* BaCN2 (barium cyanamide) (R-3m), -0.5% (0001) biaxial strain: HSE theoretical minimum direct band gap 5.068 eV, strain energy Es 0.316 meV/atom, average in-plane normal stress (+ tensile, − compressive) -0.371 GPa